Calculated properties

LDA gives ZnO (P3m1) a hole effective mass (harmonic mean over directions) of 0.412 mₑ. When ZnO (P63mc) is measured, the hole mass is 0.59 m_e (overall value). LDA predicts that In2Zn2O5 (P-3m1, #164) (remark: doubtful) has a hole effective mass (harmonic mean over directions) of 1.770 mₑ. r2SCAN predicts that Sr2ScTaO6 (P4/mmm, #123) (remark: doubtful) has a hole effective mass (harmonic mean over directions) of 1.466 mₑ. r2SCAN gives ThSeF2 (Pmmn) (on the lattice of ThSF2) a hole effective mass (harmonic mean over directions) of 0.517 mₑ, a Voigt–Reuss–Hill shear modulus of 57.57 GPa, a VRH Young's modulus of 153.4 GPa, a Poisson's ratio νH in the Hill approximation of 0.332 and a longitudinal sound velocity vl (polycrystalline) of 5.067 km/s. GLLB-SC predicts that Ca4MgTe4S (Immm, #71) has a hole effective mass (harmonic mean over directions) of 0.633 mₑ. r2SCAN+D3(BJ) predicts that PtN2O2 (R-3m, #166) (remark: doubtful) has a hole effective mass (harmonic mean over directions) of 3.627 mₑ. PBEsol predicts that Mg4Zn2S3Te3 (P3m1, #156) has a hole effective mass (harmonic mean over directions) of 0.361 mₑ, a Voigt–Reuss–Hill shear modulus of 17.61 GPa, a VRH Young's modulus of 47.21 GPa, a second-order elastic constant C11 of 82.28 GPa and a second-order elastic constant C12 of 37.91 GPa. PBEsol gives TaNbN2 (Imm2, #44) (-1% biaxial strain in the (001) plane) (remark: doubtful) a hole effective mass (harmonic mean over directions) of 0.785 mₑ. LDA predicts that C7H5IO2 (P2_1, #4) (at 1.5 GPa) (remark: doubtful) has a hole effective mass (harmonic mean over directions) of 1.420 mₑ. rVV10 predicts that C6H11F6N2P (P2_1/c, #14) (remark: doubtful) has a hole effective mass (harmonic mean over directions) of 6.570 mₑ. PBEsol gives Cd2ZnS2Se (P3m1, #156) (at 4.5 GPa) a hole effective mass (harmonic mean over directions) of 0.271 mₑ. r2SCAN predicts that Mg2CdZn4O7 (R3m, #160) (-1.5% uniaxial strain along [0001]) has a hole effective mass (harmonic mean over directions) of 0.761 mₑ, an energy difference ΔE with respect to the unstrained lattice of 1.627 meV/atom and an axial stress under uniaxial loading (tensile positive) of -2.781 GPa. TASK predicts that Zr4N2O5 (I4cm, #108) has a hole effective mass (harmonic mean over directions) of 1.637 mₑ. r2SCAN gives Ag3AlGa2S6 (P31c, #159) (+2.4% uniaxial strain along [11-20]) a hole effective mass (harmonic mean over directions) of 0.734 mₑ, an energy difference ΔE with respect to the unstrained lattice of 1.684 meV/atom and an axial stress under uniaxial loading (tensile positive) of 0.982 GPa. r2SCAN+D4 predicts that SbCl5 (P2_1/c, #14) (at 1 GPa) has a hole effective mass (harmonic mean over directions) of 2.115 mₑ. r2SCAN predicts that ZnAlSbS (R3m, #160) (remark: doubtful: the gap is so narrow that the bands may be inverted) has a hole effective mass (harmonic mean over directions) of 0.226 mₑ. LDA predicts that Na2ZnSiS4 (Pc) has a hole effective mass (harmonic mean over directions) of 1.469 mₑ. PBEsol predicts that CaMgGe2P4 (I-4, #82) (remark: doubtful: it relaxed to a cell whose proportions differ from the given one's by over 8%) has a hole effective mass (harmonic mean over directions) of 0.327 mₑ. TASK gives YHfNO2 (I2_12_12_1, #24) a hole effective mass (harmonic mean over directions) of 0.999 mₑ.